First-principles data

r2SCAN run on Pt3ZrS4O16 (space group P1) finished: mass per unit volume = 5.77 g/cm3, ΔE vs. competing phases = 208 meV atom⁻¹, E_coh = 4.52 eV/atom
r2SCAN run on CuZr4Si (space group P4/mcc) finished: mass per unit volume = 6.55 g/cm3, ΔE vs. competing phases = 38 meV atom⁻¹, E_coh = 5.66 eV/atom, total DOS at the Fermi energy = 1.00 per eV per atom
vdW-DF3-opt2 run on SmGeO (space group R-3m) finished: mass per unit volume = 7.14 g/cm3, ΔE vs. competing phases = 6 meV atom⁻¹
PBE0 run on SnCa9Ba17O27 (space group P3m1) finished: mass per unit volume = 5.39 g/cm3, ΔE vs. competing phases = 106 meV atom⁻¹
r2SCAN run on Mg4Ir7As6 (space group Im-3m) finished: mass per unit volume = 11.77 g/cm3, ΔE vs. competing phases = 4 meV atom⁻¹, E_coh = 4.84 eV/atom, total DOS at the Fermi energy = 0.35 per eV per atom
r2SCAN run on Ta2N (space group P-3m1) finished: mass per unit volume = 15.58 g/cm3, E_coh = 7.81 eV/atom, total DOS at the Fermi energy = 0.374 per eV per atom; vs observed: Ta2N (P63/mmc): cohesive energy = 7.98 eV per atom (atomization enthalpy at 298 K, thermochemical cycle); Ta2N (hexagonal): density = 15.86 g/cm³
r2SCAN run on HfZrO4 (space group P-1) finished: mass per unit volume = 7.92 g/cm3, ΔE vs. competing phases = 0 meV atom⁻¹, E_coh = 7.67 eV/atom
r2SCAN+rVV10 run on AuPb15Te24 (space group P1) finished: mass per unit volume = 7.85 g/cm3, ΔE vs. competing phases = 90 meV atom⁻¹, E_coh = 3.04 eV/atom, total DOS at the Fermi energy = 0.28 per eV per atom
r2SCAN+rVV10 run on Gd2Te5 (space group Cmcm) finished: mass per unit volume = 7.57 g/cm3, ΔE vs. competing phases = -2 meV atom⁻¹, E_coh = 4.24 eV/atom, total DOS at the Fermi energy = 0.17 per eV per atom
r2SCAN run on MgBC (space group P-6m2), no spin finished: mass per unit volume = 3.01 g/cm3, E_coh = 5.18 eV/atom, total DOS at the Fermi energy = 0.158 per eV per atom
r2SCAN run on Al6Fe10B (space group P-31m) finished: mass per unit volume = 5.85 g/cm3, ΔE vs. competing phases = 120 meV atom⁻¹, E_coh = 4.50 eV/atom, total DOS at the Fermi energy = 0.54 per eV per atom
r2SCAN+rVV10 run on UPbBa2O6 (space group Fm-3m) finished: mass per unit volume = 7.63 g/cm3, ΔE vs. competing phases = 107 meV atom⁻¹, E_coh = 5.94 eV/atom
r2SCAN+rVV10 run on Hf4ON (space group P21/c) finished: mass per unit volume = 13.61 g/cm3, ΔE vs. competing phases = 28 meV atom⁻¹, E_coh = 7.40 eV/atom, total DOS at the Fermi energy = 0.43 per eV per atom
r2SCAN+rVV10 run on C6O2F4 (space group P2_1/c) finished: mass per unit volume = 2.17 g/cm3, ΔE vs. competing phases = 407 meV atom⁻¹, E_coh = 5.41 eV/atom
r2SCAN run on Nb2Ba4O9 (space group P321) finished: mass per unit volume = 5.64 g/cm3, ΔE vs. competing phases = -29 meV atom⁻¹, E_coh = 6.27 eV/atom
r2SCAN run on AlFe3Nb2 (space group P6_3/mmc) finished: mass per unit volume = 7.58 g/cm3, ΔE vs. competing phases = -28 meV atom⁻¹, E_coh = 5.28 eV/atom, total DOS at the Fermi energy = 0.86 per eV per atom